First-principles data

Li on Zn's site next to interstitial H in zinc-blende ZnSe (space group F-43m) (charge 0, atom: Li with 3 Se at 2.39 to 2.40 Å, part of the defect) was studied in HSE06 ΔSCF on r²SCAN geometries (remark: such values missed their lab check, which had only other elements), where its core-level Li 1s binding-energy shift (relative to Li on Zn's site at charge -1) equals 1.01 eV.

The complex formed by the lithium interstitial and magnesium substituting for gallium in wurtzite gallium nitride (charge 0, atom: Li with 3 N at 1.94 to 2.00 Å, 1 Mg at 2.30 Å and 5 Ga at 2.32 to 2.46 Å, part of the defect) was studied in PBEsol ΔSCF on r²SCAN geometries (remark: such values missed their lab check, which had only other elements), where its core-level Li 1s binding-energy shift (relative to Li on Ga's site at charge -2) equals 3.30 eV.